Computed values

At the HSE06 on r2SCAN geometries level, an O atom (bonded to 1 In, 1 Ga and 2 Zn; 3.74 Å from the defect) at interstitial H (charge +1; as a hydroxyl; nearest metals Zn at 2.5 Å, In at 2.6 Å, Ga at 2.9 Å, Zn at 2.9 Å and Zn at 3.1 Å) in InGaZnO$_{4}$ (amorphous, quench rate = 3 K/ps) (remark: such values missed their lab check; a learned potential made the glass; includes a lasting rearrangement of the glass) shows a nuclear quadrupole coupling constant C_Q of ¹⁷O of -1.81 MHz.